Calculated properties

2H-CuAlO2 (P63/mmc); r²SCAN+U; shear modulus G: 83 GPa; Young's modulus (Y): 218 GPa
Au3Zn (I4/mmm); r²SCAN; shear modulus G: 30 GPa; Young's modulus (Y): 84 GPa